DFT results

ordered W$_{0.25}$Mo$_{0.75}$S$_{2}$ (Pmm2, No. 25), ε$_{biax}$ = -0.75% in the (010) plane; GFN1-xTB (tight binding) (remark: doubtful: it relaxed to a cell whose proportions differ from the given one's by over 8%); effective mass of electrons 0.86 m0
ScN (scandium(III) nitride) (P6$_{3}$mc, No. 186), in the InN lattice; PBE; lowest optical-branch frequency at the BZ center (negative for an imaginary mode) 168.5 cm^-1
CaMgGe (F$\bar{4}$3m, No. 216); r2SCAN; elastic modulus C$_{44}$ 25.37 GPa; Poisson's ratio (Voigt–Reuss–Hill average) 0.217; polycrystalline longitudinal sound velocity 5.458 km/s; aggregate shear-wave velocity V$_{S}$ 3.282 km/s; Debye temperature (elastic) 365.6 K
InGaNSb (R3m), +2% biaxial strain in the (0001) plane; PBE; average volume per atom 23.1 Å3/atom
antifluorite diberyllium carbide, +1.5% [110] uniaxial strain; PBEsol; theoretical E$_{g}$^dir 3.899 eV
CrMnSb$_{2}$ (P$\bar{3}$m1, No. 164); SevenNet-l3i5 (machine-learned potential); average volume per atom 20.3 Å3/atom
Bi$_{5}$AsSe$_{3}$Te$_{3}$ (P3m1, No. 156), ε$_{biax}$ = +2% in the (0001) plane; PBE+D3(BJ); relative change in the (0001) interplanar spacing -2.266 %
BaCaTi$_{2}$O$_{6}$ (P4/mmm, No. 123), +2% [001] uniaxial strain; PET-OMAD-S (machine-learned potential); E$_{strain}$ 3.731 meV atom⁻¹; uniaxial stress (+ tensile, − compressive) 4.899 GPa